ordered In₀.₆Al₀.₄Sb (I-4m2) by r²SCAN → unit-cell edge length a 4.527 Å, c 32.01 Å
CrAl₂ (Cmcm), neutral vacant Cr site (Va_Cr), 48 atoms/cell by PBEsol → N(E) within ~0.4 eV of E_F 0.523 states/eV per atom, spin polarization around the Fermi energy -3.31 %, M_tot per cell 2.301 Bohr magnetons, maximum spin magnetic moment on a single atom 1.941 Bohr magnetons
HfZr₂NbN₄(11-20) (R-3m), 8.0 Å thick film by HSE06 → work function φ 3.06 eV
SnMoSe₃Te (Pm) by r²SCAN+rVV10 → N(E) within ~0.2 eV of E_F 0.508 states/eV per atom
NbWRuCo₅ (Pmm2), neutral W on the Nb site (W_Nb), 32 atoms/cell by rev-vdW-DF2 → N(E) within ~0.4 eV of E_F 0.947 states/eV per atom
KNa₂P(010) (Pmmn), 12.8 Å thick film by HSE06 → electron affinity χ 1.98 eV
rutile ruthenium oxide by rVV10 → N(E) within ~0.4 eV of E_F 0.690 states/eV per atom
2H-ScCuO2 (P63/mmc), Lu substituting for Sc, 25% Lu by r²SCAN+D3(BJ)-ATM → calculated largest spacing between adjacent energy levels near the Fermi level 2.621 eV, calculated energy separation between the highest filled and lowest empty states 2.621 eV [measured: undoped ScCuO2 (phase not stated): optical gap 3.3 eV]
InAl₅P₆ (C222), Si-on-P substitution (Si_P) (next to 3 Al and 1 In), 1 out of 12 by WC (remark: doubtful: it includes the strain energy of another functional's geometry) → ΔE_sub 2.25 eV
Ta₂VMoC₂ (P3m1), neutral Mo self-interstitial (Moᵢ), 24 atoms/cell by PBEsol → N(E) within ~0.4 eV of E_F 0.462 states/eV per atom
RbBS₃ (P2₁/c), Ba-on-Rb substitution (Ba_Rb), 1 out of 8 by r²SCAN+rVV10 → M_tot per cell 1 Bohr magnetons, maximum spin magnetic moment on a single atom 0.268 Bohr magnetons
Ca₂Pd₃AgAs₄ (P-4m2), Mg-on-Ag substitution (Mg_Ag), 1 out of 4 by r²SCAN+SOC → N(E) within ~0.4 eV of E_F 0.338 states/eV per atom
Rb2NaNiF6 (Fm-3m), Co substituting for Ni, 1 in 4 by HSE06 (remark: doubtful: the run may have ended in a false, metastable or unconverged electronic or spin state) → M_tot per cell 3 Bohr magnetons, maximum spin magnetic moment on a single atom 0.889 Bohr magnetons
HfTiPt₉In (I4/mmm) by r²SCAN → density ρ 18.37 g cm⁻³, mean NN distance 2.761 Å, unit-cell edge length a 5.633 Å, c 23.89 Å, average distance between Ti and its 12 nearest neighbours 2.790 Å, average distance between Hf and its 12 nearest neighbours 2.800 Å
TaW₂S₃Se₃ (Cm), free-standing 2D crystal, 1L nanosheet by HSE06+D3(BJ) → calculated band-gap energy 0.00 eV
YPd₃Au₄(100) (I4/mmm), 8.1 Å thick film by HSE12 → work function φ 4.52 eV